DFT results

## (10-10)-oriented hexagonal Ga1 Ir3 Y2 surface (P63/mmc), 4.7 Å film
PET-MAD-S 1.6 (machine-learned potential) results
surface energy γ: 1.98 J/m²

## (001)-oriented monoclinic Co1 Mn1 Ni2 Pt2 surface (P2/m), 19.0 Å film
BEEF-vdW results
remark: doubtful: it includes the strain energy of another functional's geometry
surface energy γ: 1.28 J/m²